Simulation summary

[r2SCAN] tetragonal barium tungstate, biaxially strained by -3% in the (001) plane: lattice strain perpendicular to the (001) planes = 3.280 %
[r2SCAN] tetragonal GeMg4Se5 (I4/m, No. 87), biaxially strained by +1% in the (001) plane: lattice strain perpendicular to the (001) planes = -0.480 %
[HSE06] tetragonal zinc indium selenide (ZnIn2Se4) (P-42m, No. 111), biaxially strained by -2% in the (001) plane: lattice strain perpendicular to the (001) planes = 2.110 %
[r2SCAN] tetragonal CaCl4CsRb (I4mm, No. 107), biaxially strained by -1.2% in the (001) plane: lattice strain perpendicular to the (001) planes = 0.589 %
[r2SCAN] tetragonal In2N4ScY (I-4m2, No. 119), biaxially strained by +4.5% in the (001) plane: lattice strain perpendicular to the (001) planes = -3.269 %
[r2SCAN] tetragonal Ga3Os (P42/mnm, No. 136), biaxially strained by +1.2% in the (001) plane: lattice strain perpendicular to the (001) planes = -1.268 %
[r2SCAN] tetragonal magnesium boron nitride (Mg3BN3) (P4/mmm, No. 123), biaxially strained by -2% in the (001) plane: lattice strain perpendicular to the (001) planes = 0.757 %
[r2SCAN] tetragonal HgTe2Zn (P-4m2, No. 115), biaxially strained by +1.5% in the (001) plane: lattice strain perpendicular to the (001) planes = -1.876 %
[r2SCAN] ZrGeO4 (I41/amd), +1% biaxial strain in the (001) plane: lattice strain perpendicular to the (001) planes = -0.637 %
[r2SCAN] tetragonal GeN4SiZn2 (I-4, No. 82), biaxially strained by -2% in the (001) plane: lattice strain perpendicular to the (001) planes = 2.228 %
[PBEsol] tetragonal BaGeIr (P4/nmm, No. 129), biaxially strained by +1.5% in the (001) plane: lattice strain perpendicular to the (001) planes = -6.562 %
[r2SCAN] tetragonal bismuth oxytelluride (Bi2O2Te) (I4/mmm, No. 139), biaxially strained by +1.6% in the (001) plane: lattice strain perpendicular to the (001) planes = -1.327 %
[PBEsol] tetragonal CeScSi (I4/mmm, No. 139), biaxially strained by -3% in the (001) plane: lattice strain perpendicular to the (001) planes = 1.792 %
[r2SCAN] tetragonal C2GeSi (P-4m2, No. 115), biaxially strained by -1.2% in the (001) plane: lattice strain perpendicular to the (001) planes = 0.791 %
[r2SCAN] tetragonal beryllium sulfide (BeS) (P42/mnm, No. 136), biaxially strained by +4.5% in the (001) plane: lattice strain perpendicular to the (001) planes = -1.946 %
[r2SCAN] Ag2Au (I4/mmm), +1% biaxial strain in the (001) plane: lattice strain perpendicular to the (001) planes = -1.624 %
[HSE06] tetragonal AgInMn2Te4 (I-42m, No. 121), biaxially strained by -1.5% in the (001) plane: lattice strain perpendicular to the (001) planes = 1.976 %
[r2SCAN] tetragonal Au2BiIn2Sb (P-4m2, No. 115), biaxially strained by +2% in the (001) plane: lattice strain perpendicular to the (001) planes = -2.266 %
[r²SCAN+D3(BJ)] tetragonal Hf3Te2 (I4/mmm, No. 139), biaxially strained by +0.75% in the (001) plane: lattice strain perpendicular to the (001) planes = -0.405 %
[r2SCAN] tetragonal Ca3N6W2 (I4/mmm, No. 139), biaxially strained by -1.2% in the (001) plane: lattice strain perpendicular to the (001) planes = 0.936 %
[HSE06] stannite silver zinc tin sulfide, biaxially strained by +1% in the (001) plane: lattice strain perpendicular to the (001) planes = -1.214 %
[r2SCAN] tetragonal ruthenium(IV) oxide (RuO2) (P42/mnm, No. 136), biaxially strained by -0.75% in the (001) plane: lattice strain perpendicular to the (001) planes = 0.541 %
[r2SCAN] tetragonal CuHfPdPt (I-4m2, No. 119), biaxially strained by +1.6% in the (001) plane: lattice strain perpendicular to the (001) planes = -1.733 %
[r2SCAN] tetragonal Al2GaP2Sb (I-4m2, No. 119), biaxially strained by +1% in the (001) plane: lattice strain perpendicular to the (001) planes = -0.915 %
[r2SCAN] tetragonal CaLaRu2Sn2 (P4mm, No. 99), biaxially strained by +4.5% in the (001) plane: lattice strain perpendicular to the (001) planes = -2.527 %
[HSE06] tetragonal BaBi4Cs4Sr3 (I-42m, No. 121), biaxially strained by -1.6% in the (001) plane: lattice strain perpendicular to the (001) planes = 1.418 %
[r2SCAN] tetragonal AlN2Sc (P4/mmm, No. 123), biaxially strained by +1.2% in the (001) plane: lattice strain perpendicular to the (001) planes = -0.796 %
[r2SCAN] tetragonal Ni2Si2Zr (I4/mmm, No. 139), biaxially strained by +1.2% in the (001) plane: lattice strain perpendicular to the (001) planes = -1.230 %
[HSE06] tetragonal Mg5S4Te (I-4m2, No. 119), biaxially strained by +2.25% in the (001) plane: lattice strain perpendicular to the (001) planes = -3.518 %
[r²SCAN+D3(BJ)] tetragonal SeTa2 (P4/nmm, No. 129), biaxially strained by +1% in the (001) plane: lattice strain perpendicular to the (001) planes = -0.733 %
[r2SCAN] MgZnO2 (P-4m2), -3% biaxial strain in the (001) plane: lattice strain perpendicular to the (001) planes = 4.250 %
[r2SCAN] tetragonal AgAlS4Si (I-4, No. 82), biaxially strained by -0.5% in the (001) plane: lattice strain perpendicular to the (001) planes = 0.623 %